Within HSE, sphalerite-type cadmium selenide is found to have a theoretical energy gap of 1.56 eV. When it is measured, the band gap is 1.7 eV (zincblende, 300 K).